compound, symmetry, system, theory, work function [eV]
Cu7S4, Pnma, (010) surface, r2SCAN, 5.38